| Formula | Symmetry | System | Method | Remark | Result |
|---|---|---|---|---|---|
| PuGa<sub>3</sub> | P6<sub>3</sub>/mmc, no. 194 | Zn substitutional on Ga, 1 in 18 | HSE06 | not the ground state | average DOS within approximately ±0.4 eV of the Fermi level 0.307 states/eV per atom; spin polarization ratio near the Fermi energy -2.21 %; total magnetic moment per cell 30.06 Bohr magnetons; maximum site-projected spin moment 4.743 Bohr magnetons |
| Sr<sub>2</sub>Mg<sub>5</sub>In<sub>3</sub> | C222, no. 21 | Ba substitutional on Sr, 1 in 6 | PBEsol | - | average DOS within approximately ±0.4 eV of the Fermi level 0.478 states/eV per atom |
| Ag<sub>12</sub>In<sub>6</sub>Sn | R-3, no. 148 | neutral missing In atom, 38-atom cell | r2SCAN | - | average DOS within approximately ±0.4 eV of the Fermi level 0.332 states/eV per atom |
| Pd<sub>3</sub>S | Cmcm, no. 63 | P substitutional on S, 25% P | r2SCAN | - | average DOS within approximately ±0.4 eV of the Fermi level 0.530 states/eV per atom |
| ZrMoSeTe<sub>3</sub> | P3m1, no. 156 | P substitutional on Te (site 3 of 3), 1 in 12 | r²SCAN+rVV10 | - | average DOS within approximately ±0.4 eV of the Fermi level 0.302 states/eV per atom |
| HfCu<sub>2</sub>Al | P6<sub>3</sub>/mmc, no. 194 | Sn substitutional on Al, 1 in 8 | HSE06 | - | average DOS within approximately ±0.4 eV of the Fermi level 0.263 states/eV per atom |
| W<sub>2</sub>ReO<sub>9</sub> | Cmmm, no. 65 | neutral missing O atom (site 1 of 4), 24-atom cell | PBEsol | - | average DOS within approximately ±0.4 eV of the Fermi level 0.258 states/eV per atom |
| HfRhNi4 | F-43m | Ir substituting for Rh, 1 in 4 | optB86b-vdW | - | average DOS within approximately ±0.4 eV of the Fermi level 1.386 states/eV per atom |
| La<sub>2</sub>Ni<sub>2</sub>GeAs | P-6m2, no. 187 | In substitutional on Ge, 1 in 4 | HSE06 | - | average DOS within approximately ±0.4 eV of the Fermi level 0.467 states/eV per atom |
| BaIrPtGa<sub>2</sub> | P4/nmm, no. 129 | - | MVS | - | average DOS within approximately ±0.4 eV of the Fermi level 0.421 states/eV per atom |
| VNi<sub>2</sub>Si<sub>3</sub> | R3m, no. 160 | Ge substitutional on Si (site 2 of 3), 1 in 12 | PBEsol | - | average DOS within approximately ±0.4 eV of the Fermi level 0.517 states/eV per atom |
| Ba2Pt5Au5 | Pmmm | Pd substituting for Au (6-fold site), 1 in 10 | HSE06 | - | average DOS within approximately ±0.4 eV of the Fermi level 0.374 states/eV per atom |
| θ-Al<sub>2</sub>Cu | - | Ta substitutional on Cu, 25% Ta | M11-L | - | average DOS within approximately ±0.4 eV of the Fermi level 0.340 states/eV per atom |
| Mn<sub>2</sub>Fe<sub>2</sub>Co<sub>3</sub>Ni<sub>9</sub> | Pmm2, no. 25 | Au substitutional on Ni (site 7 of 9), 11.1% Au | LDA | - | average DOS within approximately ±0.4 eV of the Fermi level 1.174 states/eV per atom; spin polarization ratio near the Fermi energy -19.01 %; total magnetic moment per cell 20.53 Bohr magnetons; maximum site-projected spin moment 3.088 Bohr magnetons |
| Rh14CuAl | P4/mmm | neutral Rh vacancy (site 3 of 5), 32-atom cell | r2SCAN | - | average DOS within approximately ±0.4 eV of the Fermi level 1.259 states/eV per atom |
| Y2Ru2BSi2 | C2/m | C substituting for B, 1 in 4 | r²SCAN+D3(BJ)-ATM | - | average DOS within approximately ±0.4 eV of the Fermi level 0.389 states/eV per atom |